cubic GaSb, uniaxial strain ∥ [111]: +1% / MACE-MPA-0 (machine-learned potential) / lowest ω_opt(Γ) (< 0 if imaginary): 196.8 cm⁻¹
ordered In0.5Al0.5Sb [#115], uniaxial strain ∥ [100]: +0.5% / PBEsol / lowest ω_opt(Γ) (< 0 if imaginary): 47.50 cm⁻¹
In2GaSb3 [Imm2] / r²SCAN / lowest ω_opt(Γ) (< 0 if imaginary): 43.42 cm⁻¹
Janus SnSSe [#156] / PBE+D3(BJ) / lowest ω_opt(Γ) (< 0 if imaginary): 142.5 cm⁻¹